DFT results

According to r²SCAN, V5CrGa2 (I4/mmm) has an unscreened Drude plasma energy of 2.70 eV, a smallest eigenvalue of the unscreened plasma frequency tensor of 1.39 eV, a first (lowest) plasmon energy of 18.60 eV, an αs (opaque sample) of 40 %, a luminous transmittance of a 10 nm thick film of 14 % and a spectral width of the hyperbolic regime of 0.01 eV. At the r²SCAN level, orthorhombic Pd2NiAs2 (Ibam, No. 72) shows an unscreened Drude plasma energy of 4.58 eV, a smallest eigenvalue of the unscreened plasma frequency tensor of 3.75 eV, a first (lowest) plasmon energy of 18.18 eV, a −Re(ε)/Im(ε) at a wavelength of 633 nm of 0.18, an αs (opaque sample) of 37 % and a luminous transmittance of a 10 nm thick film of 20 %. According to r²SCAN, orthorhombic Pd5SrAs3 (Cmcm, No. 63) has an unscreened Drude plasma energy of 2.63 eV, a smallest eigenvalue of the unscreened plasma frequency tensor of 2.20 eV, a first (lowest) plasmon energy of 12.74 eV, a −Re(ε)/Im(ε) at a wavelength of 633 nm of 0.29, an αs (opaque sample) of 43 % and a luminous transmittance of a 10 nm thick film of 32 %. According to r²SCAN, cubic Al7Ta (Fm-3m, No. 225) has an unscreened Drude plasma energy of 5.27 eV, a first (lowest) plasmon energy of 17.03 eV, a −Re(ε)/Im(ε) at a wavelength of 633 nm of 0.95, an αs (opaque sample) of 23 %, a luminous transmittance of a 10 nm thick film of 20 % and an average imaginary part of the interband relative permittivity (800–2500 nm) of 107. At the r²SCAN level, orthorhombic Co2ScSiC (Cmcm, No. 63) shows an unscreened Drude plasma energy of 3.11 eV, a smallest eigenvalue of the unscreened plasma frequency tensor of 2.77 eV, a first (lowest) plasmon energy of 9.07 eV, an αs (opaque sample) of 49 %, a luminous transmittance of a 10 nm thick film of 24 % and a spectral width of the hyperbolic regime of 0.00 eV. At the r²SCAN level, hexagonal Tl2CoTh6 (P-62m, No. 189) shows an unscreened Drude plasma energy of 3.76 eV, a smallest eigenvalue of the unscreened plasma frequency tensor of 2.91 eV, a first (lowest) plasmon energy of 12.21 eV, a −Re(ε)/Im(ε) at a wavelength of 633 nm of 0.51, an αs (opaque sample) of 30 % and a luminous transmittance of a 10 nm thick film of 16 %. At the r²SCAN level, tetragonal RuMg4Y5 (P4/mmm, No. 123) shows an unscreened Drude plasma energy of 3.12 eV, a first (lowest) plasmon energy of 11.70 eV, a −Re(ε)/Im(ε) at a wavelength of 633 nm of 0.14, an αs (opaque sample) of 44 %, a luminous transmittance of a 10 nm thick film of 32 % and a spectral width of the hyperbolic regime of 0.00 eV. According to r²SCAN+rVV10, orthorhombic InY2As (Cmcm, No. 63) has an unscreened Drude plasma energy of 2.91 eV, a smallest eigenvalue of the unscreened plasma frequency tensor of 1.54 eV, a first (lowest) plasmon energy of 13.50 eV, an αs (opaque sample) of 58 %, a luminous transmittance of a 10 nm thick film of 38 % and a spectral width of the hyperbolic regime of 0.53 eV. At the r²SCAN level, orthorhombic Zr2B (Cmcm, No. 63) shows an unscreened Drude plasma energy of 4.11 eV, a smallest eigenvalue of the unscreened plasma frequency tensor of 2.47 eV, a first (lowest) plasmon energy of 18.10 eV, a −Re(ε)/Im(ε) at a wavelength of 633 nm of 0.19, an αs (opaque sample) of 41 % and a luminous transmittance of a 10 nm thick film of 32 %. At the r²SCAN level, tetragonal GaNi4Ca2Ge3 (P-4m2, No. 115) shows an unscreened Drude plasma energy of 4.79 eV, a smallest eigenvalue of the unscreened plasma frequency tensor of 3.94 eV, a first (lowest) plasmon energy of 15.46 eV, a −Re(ε)/Im(ε) at a wavelength of 633 nm of 0.60, an αs (opaque sample) of 35 % and a luminous transmittance of a 10 nm thick film of 37 %. According to r²SCAN, Mg3IrPt2In3 (P-62m) has an unscreened Drude plasma energy of 4.64 eV, a smallest eigenvalue of the unscreened plasma frequency tensor of 4.32 eV, a first (lowest) plasmon energy of 13.33 eV, a −Re(ε)/Im(ε) at a wavelength of 633 nm of 0.83, an αs (opaque sample) of 34 % and a luminous transmittance of a 10 nm thick film of 33 %. According to r²SCAN, orthorhombic AgPtCa (Cmcm, No. 63) has an unscreened Drude plasma energy of 5.42 eV, a smallest eigenvalue of the unscreened plasma frequency tensor of 3.96 eV, a first (lowest) plasmon energy of 8.02 eV, a −Re(ε)/Im(ε) at a wavelength of 633 nm of 0.28, an αs (opaque sample) of 41 % and a luminous transmittance of a 10 nm thick film of 39 %. At the r²SCAN+rVV10 level, Y8PTe3Se3 (R-3m) shows an unscreened Drude plasma energy of 2.36 eV, a smallest eigenvalue of the unscreened plasma frequency tensor of 1.67 eV, a first (lowest) plasmon energy of 15.90 eV, a −Re(ε)/Im(ε) at a wavelength of 633 nm of 0.28, an αs (opaque sample) of 50 % and a luminous transmittance of a 10 nm thick film of 51 %. At the r²SCAN level, tetragonal SnZn3Au4Ba2 (P-4m2, No. 115) shows an unscreened Drude plasma energy of 3.78 eV, a smallest eigenvalue of the unscreened plasma frequency tensor of 2.63 eV, a first (lowest) plasmon energy of 9.50 eV, a −Re(ε)/Im(ε) at a wavelength of 633 nm of 0.56, an αs (opaque sample) of 33 % and a luminous transmittance of a 10 nm thick film of 25 %. At the r²SCAN+rVV10 level, orthorhombic Sc2LaTe4 (Cmcm, No. 63) shows an unscreened Drude plasma energy of 1.94 eV, a smallest eigenvalue of the unscreened plasma frequency tensor of 1.35 eV, a first (lowest) plasmon energy of 15.82 eV, an αs (opaque sample) of 68 %, a luminous transmittance of a 10 nm thick film of 47 % and a spectral width of the hyperbolic regime of 0.00 eV. At the r²SCAN level, CaMgAu6 (Pmm2) shows an unscreened Drude plasma energy of 6.28 eV, a smallest eigenvalue of the unscreened plasma frequency tensor of 5.79 eV, a −Re(ε)/Im(ε) at a wavelength of 633 nm of 1.7, an αs (opaque sample) of 24 %, a luminous transmittance of a 10 nm thick film of 40 % and a spectral width of the hyperbolic regime of 0.00 eV.